Computed values

1. Y3Sc2GaSe6 (space group Cm): HSE06 hybrid DFT calculated band gap 0.00 eV
2. RbSiH3 (space group P21/m), (100) surface, 13.8 Å film: r2SCAN+D3(BJ) surface energy 0.25 J/m²
3. Pd8CuGe2 (space group Immm): DFT (PBEsol) density of states within about 0.4 eV of the Fermi level 0.539 states/eV per atom, shear modulus (Hill average) 51.09 GPa, Young's modulus (Hill average) 140.2 GPa, Poisson's ratio (Hill average) 0.372, longitudinal speed of sound in a polycrystal 4.762 km/s, transverse speed of sound in a polycrystal 2.152 km/s
4. ordered Sc0.25In0.5Al0.25N (space group I-4), (100) surface plane, 12.0 Å film: r2SCAN meta-GGA surface energy 2.99 J/m²
5. Pb4CdS5 (space group Immm), (100) surface plane, 8.2 Å film: MACE-MPA-0 (machine-learned potential) surface energy 0.24 J/m²
6. HfTiMn4 (space group F-43m), Mo substituting for Ti, 1 in 4: revTPSS density of states within about 0.4 eV of the Fermi level 1.146 states/eV per atom, spin polarisation near the Fermi level 33.27 %, net spin moment of the cell 14.17 μB, largest spin moment on one atom 1.143 μB
7. Rb3NbSeSTe2 (space group Cm): MS1 volume 41.3 Å³ per atom
8. stannite Cu2HgSnSe4: N12 calculated gap between filled and empty levels 0.000 eV
9. Ga7P3Sb4 (space group Cm): r2SCAN meta-GGA lattice constant a 7.165 Å, lattice constant b 4.137 Å, lattice constant c 23.78 Å
10. ErPdAsP (space group P4/nmm), (100) surface plane, 3.9 Å film: PBEsol+SOC work function 4.29 eV
11. Sb2CrS6 (space group C2/m), ultrathin sheet, 2 layers: r2SCAN meta-GGA density of states within about 0.2 eV of the Fermi level 0.340 states/eV per atom, spin polarisation near the Fermi level -26.36 %, largest spin moment on one atom 2.751 μB
12. CsNaPtAs2 (space group Cmcm), (100) surface plane, 10.2 Å film: HISS electron affinity 1.60 eV